Computed values

a single Ag adatom on bare ZrN(100) by r²SCAN+rVV10 (remark: this method missed its lab check on barriers; the program warned about an electronic state) => minimum activation energy for surface diffusion by hopping 0.083 eV